Calculations on Y2RuO5 (yttrium ruthenium oxide) [P21/c, #14] with r²SCAN yield a calculated band gap Eg of 0.67 eV.
With r²SCAN, we obtain for PaMn2Ge2 [I4/mmm] a net spin moment of 0.09 Bohr magnetons per atom.
Calculations on Ca2TiTcO6 (calcium titanium technetium oxide) [P21/c, #14] with r²SCAN yield a G-modulus of 102 GPa and a Young modulus of 259 GPa.
Calculations on LiLaHf2N4 (lithium lanthanum hafnium nitride) [Immm, #71] (treated as non-magnetic) with r²SCAN yield a ΔEf of -1.59 eV per atom.
Calculations on Cu8In6RhSnO16 [P-1, #2] with r²SCAN yield a G-modulus of 39 GPa and a Young modulus of 107 GPa.
Calculations on MgSn5N4 (magnesium tin nitride) [P-3m1, #164] with r²SCAN+rVV10 yield a crystallographic density Dx of 6.97 g/cm³, an energy relative to competing phases of 85 meV atom⁻¹, a cohesive energy of 3.98 eV per atom and a D(EF) of 0.24 per eV per atom.
With r²SCAN, we obtain for the (310) facet of Cr5Mn4FeH10 (chromium manganese iron hydride) [P4/m, #83] a work function Φ of 4.13 eV.
Calculations on SrMn2Co2Al2Ge2 [P4mm, #99] with r²SCAN yield an atomic volume of 16.1 Å³ per atom.